Simulation summary

Zn_Hf defect near the interface between amorphous HfO$_2$ and the amorphous InGaZn$_4$O$_7$ beneath it (distance to interface 2 = 1.0 Å, in a-HfO$_2$, O coordination number 7) was studied in r2SCAN (remark: one site in one model; a metastable level in HSE06; includes a wider rearrangement of the stack; involves a charge at which the stack's own anions bond to each other; the same calculation in HSE06 missed its lab check), where its trap energy E$_T$ − E$_V$ for the +1/0 transition, with respect to the a-InGaZn$_4$O$_7$ valence band equals 0.44 eV.